Calculated properties

| crystal | theory | remark | result |
|---|---|---|---|
| a single Co adatom on Cu(100) with a quarter monolayer of Cl | GGA-PBEsol | not checked against measurements; the added element's arrangement is assumed | activation energy for adatom hopping along the easiest direction 0.361 eV |
| a single Ti adatom on Au(111) under 3% of biaxial tension | GGA-PBEsol | not checked against measurements; the adatom is metastable, as it's lower once it enters or rearranges the surface; functionals disagree on its spin | activation energy for adatom hopping along the easiest direction 0.256 eV; activation energy for adatom exchange with a surface atom 0.077 eV |
| Ir/Pt(111) (single adatom, 3% biaxial compression) | RPBE | not checked against measurements | activation energy for adatom hopping along the easiest direction 0.206 eV |
| single W adatom on Mo(110) with Au in a quarter of its top layer | RPBE | not checked against measurements; the adatom is metastable, as it's lower once it enters or rearranges the surface; the added element's arrangement is assumed | activation energy for adatom hopping along the easiest direction 1.310 eV; activation energy for adatom exchange with a surface atom 0.817 eV |